compound  case  theory  remark  result
isolated neutral Li–Ta atom pair  lowest electronic state found, spin-unrestricted  scalar-relativistic LDA  unlike r2SCAN's  Nα − Nβ at R = 0.3 Å 2; Nα − Nβ at R = 0.35 Å 0.00; Nα − Nβ at R = 0.4 Å 0.00; Nα − Nβ at R = 1.6 Å 0.00
isolated neutral Sn–La atom pair  lowest electronic state found, spin-unrestricted  scalar-relativistic MP2  unlike r2SCAN's  Nα − Nβ at R = 0.6 Å 3
Al-Nb co-doped m-Hf₀.₅Zr₀.₅O₂ (P21/c), 12.5 cat% Al and 12.5 cat% Nb  stress-free, one quasi-random Hf12Zr12Al4Nb4O64 cell  r²SCAN+rVV10  not checked against measurements  relative energy with respect to the ferroelectric Pca2_1 phase -45.0 meV per formula unit
CH₂CHC* → CHCHC* + H* on Ru(0001)  -  harmonic transition-state theory on rev-vdW-DF2  this method missed its lab check on barriers  log10(k1/s⁻¹), forward step, T = 200 °C 10.7; log10(k1/s⁻¹), forward step, T = 300 °C 11.1; log10(k1/s⁻¹), forward step, T = 400 °C 11.4; log10 of the backward rate constant in site⁻¹ s⁻¹ at 300 °C and unit coverages 8.2
the gas-phase protolysis MoF6 + CH3CH(CH3)OH → Mo(CH3CH(CH3)O)F5 + HF  -  ωB97X-D3(BJ)  -  ΔS of reaction at 1 bar and 298 K -6.4 J/(mol K); zero-point energy difference (products minus reactants) -6.2 kJ mol⁻¹
OH⁻ formation from gaseous Rh(OH)₃ by electron-induced ion-pair dissociation, leaving Rh(OH)₂⁺  -  PBE0-D3(BJ)//ωB97X-D3(BJ)  not checked against measurements; a ground state's spin is unsure  thermochemical onset at 0 K 10.22 eV
the gas-phase ion-pair formation e⁻ + CoCl2(PH3) → CoCl2⁻ + PH3⁺ + e⁻  -  PBE0-D3(BJ)//ωB97X-D3(BJ)  not checked against measurements  thermochemical onset at 0 K 8.05 eV
the gas-phase dissociative ionization e⁻ + AlH(NH2)2 → AlH(NH2) + NH2⁺ + 2 e⁻  -  ωB97M-V//ωB97X-D3(BJ)  not checked against measurements  thermochemical onset at 0 K 15.79 eV
amorphous InGaZnO4 of low density (5.53 g/cm³)  O atom (bonded to 2 In and 1 Ga at 1.84 to 2.11 Å), defect-free, quenched sample 8  HSE06 on r²SCAN geometries  such values missed their lab check; a learned potential made the glass  ¹⁷O NMR quadrupolar coupling parameter C_Q 5.63 MHz
amorphous Si3N4 with 4.3 NH2 and 4.3 NH per nm²  inhibitor layer of hexanethiol (bound by HexSH → C6H13S* + H*, opening a bond of the surface), 1.16 nm² cell, 0.9 molecules per nm²  r²SCAN+rVV10  one patch of a glass that a learned potential made; sensitive to the site; the slab has a lower form; this layer may not form  top of the occupied states of the slab on the absolute (vacuum) energy scale -4.50 eV; vacuum-referenced conduction band minimum (CBM) of the slab -0.70 eV
antipolar orthorhombic (Pbca) HfO2 with Nb on 12.5% of the cation sites and N on 6.25% of the anion sites  stress-free, one quasi-random Hf28Nb4O60N4 cell  r²SCAN+rVV10  -  effective coordination number (ECN) of N 3.3; mean bond distance of N to its bonded neighbours 2.056 Å
isolated neutral B–Zr atom pair  lowest electronic state found, relative to the separate atoms  scalar-relativistic ωB97M-V  not checked against measurements  interaction energy ΔE_int at 1.5 Å 0.493 eV; interaction energy ΔE_int at 1.6 Å -0.875 eV; interaction energy ΔE_int at 1.8 Å -1.962 eV
gas-phase reaction Sn(OtBu)4 + HF → SnF(OtBu)3 + tBuOH  -  ωB97M-V//PBE0-D3(BJ)  not checked against measurements; the saddle lies below the separated products; the reactants first form a complex; the barrier from the reactants' complex may be much higher  ΔH^‡ at 298 K for one step, referenced to isolated reactants -24.1 kJ mol⁻¹; activation Gibbs energy ΔG‡ at 298 K and 1 bar for a single step, with separated reactants as the zero of energy 19 kJ mol⁻¹; activation Gibbs energy ΔG‡ at 500 K and 1 bar for a single step, with separated reactants as the zero of energy 49 kJ mol⁻¹; activation Gibbs energy ΔG‡ at 700 K and 1 bar for a single step, with separated reactants as the zero of energy 78 kJ mol⁻¹
substrate-free MoS₂ monolayer with sulfur vacancies on 1/16 of its top-face S sites and adsorbed SiH₄  coverage 0.72 per nm², intact  r²SCAN+rVV10  -  shortest adsorbate-surface Si(ads)···S(surf) contact (non-bonded) 3.45 Å; largest change in Si–H bond distance upon adsorption 0.002 Å
breakup of the free negative ion ZrH₂F₂⁻ into ZrH₂F and F⁻ fragments  -  ωB97M-V//ωB97X-D3(BJ)  not checked against measurements  dissociation energy at 0 K 4.37 eV
hydroxylated α-Al2O3(0001), with 15.3 bridging OH per nm²  surface O atom (bonded to H and Al, and to Al of the adsorbate; donating 2 H bonds to O; 0.2 Å above the adsorbate-free surface's top heavy atom) beside the adsorbed product of the step (O)2AlMe* + H2O → (O)2Al(OH)* + CH4 (earlier: AlMe3 monomer binds at O-H and loses Me as CH4, then the grafted group loses Me as CH4 to another O-H), coverage 0.73 per nm²  r²SCAN+rVV10  the product may have lower forms  d(O–H) 0.98 Å; d(O–Al) 1.87 Å; surface–adsorbate O–Al bond length 1.84 Å; d_min(H···O) as H-bond donor 2.04 Å